[SevenNet-0 (machine-learned potential)] niobium(II) sulfide (NbS) [P-6m2, hexagonal], +2% biaxial strain in (10-10), no Poisson relaxation: strain energy Es = 16.56 meV per atom, average in-plane normal stress (+ tensile, − compressive) = 7.853 GPa
[MACE-MPA-0 (machine-learned potential)] LaNiPdAs2 [I-4m2, tetragonal], +1.5% isotropic strain within the (110) plane: strain energy Es = 2.725 meV per atom, average in-plane normal stress (+ tensile, − compressive) = 1.546 GPa
[r2SCAN+SOC] Ti4Ni4In2BiSb [I-4], -1% biaxial strain in the (001) plane: strain energy Es = 2.810 meV per atom, average in-plane normal stress (+ tensile, − compressive) = -2.617 GPa
[LDA] Hg2ZnSeTe2 [Imm2, orthorhombic], -1.2% uniaxial strain parallel to [100]: strain energy Es = 0.690 meV per atom, applied uniaxial stress (σ > 0 for tension) = -0.600 GPa
[PBEsol] chalcostibite copper antimony disulphide [Pnma, orthorhombic], under uniaxial strain of +3% in the [100] direction, other dimensions fixed: strain energy Es = 6.046 meV per atom, applied uniaxial stress (σ > 0 for tension) = 3.143 GPa
[SevenNet-l3i5 (machine-learned potential)] B2NP [R3m, rhombohedral], +0.75% isotropic strain within the (0001) plane: strain energy Es = 1.577 meV per atom, average in-plane normal stress (+ tensile, − compressive) = 4.025 GPa
[PET-OMat-S (machine-learned potential)] Nb3CrC4 [Pm-3m], -1% biaxial strain in the (001) plane: strain energy Es = 4.563 meV per atom, average in-plane normal stress (+ tensile, − compressive) = -6.752 GPa
[PBEsol] Mg2Cd3Se3Te2 [R3m, rhombohedral], under uniaxial strain of -3.6% in the [0001] direction, other dimensions fixed: strain energy Es = 8.734 meV per atom, applied uniaxial stress (σ > 0 for tension) = -2.619 GPa
[PBEsol] Cu2Ga2STe3 [C2], +1% biaxial strain in the (001) plane: strain energy Es = 1.450 meV per atom, average in-plane normal stress (+ tensile, − compressive) = 0.945 GPa
[rVV10] HfSnS4 [P3m1, trigonal], under uniaxial strain of +4.5% in the [1-100] direction, other dimensions fixed: strain energy Es = 17.24 meV per atom, applied uniaxial stress (σ > 0 for tension) = 5.030 GPa
[PBEsol] palmierite-type Ba3Nb2O8 [R-3m], -3% biaxial strain in the (10-10) plane: strain energy Es = 14.94 meV per atom, average in-plane normal stress (+ tensile, − compressive) = -4.770 GPa
[PBEsol] In3AlP2As2 [Amm2, orthorhombic], +1.5% uniaxial strain parallel to [001]: strain energy Es = 1.028 meV per atom, applied uniaxial stress (σ > 0 for tension) = 0.882 GPa
[PBEsol] CdZn2SeTe2 [P2, monoclinic], +1.2% uniaxial strain parallel to [010]: strain energy Es = 0.681 meV per atom, applied uniaxial stress (σ > 0 for tension) = 0.733 GPa
[HSE06] In2SnS [I-42d, tetragonal], +2.25% uniaxial strain parallel to [110]: strain energy Es = 2.979 meV per atom, applied uniaxial stress (σ > 0 for tension) = 1.314 GPa
[MS-PBEl] TaNiGa [F-43m], +2% biaxial strain in the (001) plane, other dimensions held: strain energy Es = 14.60 meV per atom, average in-plane normal stress (+ tensile, − compressive) = 7.416 GPa
[MACE-MPA-0 (machine-learned potential)] Sn2Ge2SSe3 [R3m, rhombohedral], under uniaxial strain of +1.5% in the [11-20] direction, other dimensions fixed: strain energy Es = 1.140 meV per atom, applied uniaxial stress (σ > 0 for tension) = 0.957 GPa